DFT results

Ga₂LaN₅Sc₂ (space group R-3m) by DFT (PBEsol) -> cell volume per atom 11.6 A^3/atom
chalcopyrite zinc tin arsenide by optPBE-vdW (remark: without LO-TO splitting) -> highest Γ-point phonon frequency 221 cm⁻¹
Zn4SSeTe2 (space group P-42m) by PET-MAD-S 1.6 (machine-learned potential) -> cell volume per atom 24.7 A^3/atom
YLaSi2 (space group Amm2) by HSE06 hybrid DFT -> bulk modulus 82 GPa
CdIn₄SSb₄ (space group R3m) by PET-OMAD-S (machine-learned potential) -> lowest optical phonon frequency at Γ (imaginary shown as negative) 24.28 cm⁻¹, average κL at 300 K 3.804 W/(m K), κL (⊥ c, 300 K) 3.914 W/(m K), mean κ_lat of the monoisotopic crystal at T = 300 K 3.818 W/(m K)
Ba4SiGeS4Se4 (space group Pm) by PET-OMat-S (machine-learned potential) -> bulk modulus 27 GPa
Al₄N₃P (space group P-43m), at a pressure of 8 GPa by DFT (PBEsol) -> cell volume per atom 12.0 A^3/atom
Cs2RbWF6 (space group Fm-3m) by PET-MAD-S 1.6 (machine-learned potential) -> E_f -2.61 eV/atom
As₂F₈KRb (space group C2) by SevenNet-l3i5 (machine-learned potential) -> Voigt–Reuss–Hill shear modulus 4.61 GPa, isotropic Young's modulus in the Voigt–Reuss–Hill (VRH) scheme 12.14 GPa, highest phonon frequency at q = 0 for the cell used in the calculation 580.4 cm⁻¹, polycrystalline Poisson's ratio ν (Hill average) 0.318, longitudinal wave speed cL in a polycrystal 2.377 km s⁻¹, isotropic aggregate VS 1.227 km s⁻¹
magnesium hexafluoroantimonate (MgSb₂F₁₂) (space group P-1) by PET-MAD-S 1.6+D3(BJ) (machine-learned potential) -> E_f -2.76 eV/atom
Ba₂IrO₄ (space group I4/mmm), under uniaxial strain of -0.5% in the [110] direction by r2SCAN meta-GGA -> average Poisson strain 0.158 %
Ag₂Se₂Sr (space group P-3m1) by PET-OMat-S (machine-learned potential) -> cell volume per atom 25.3 A^3/atom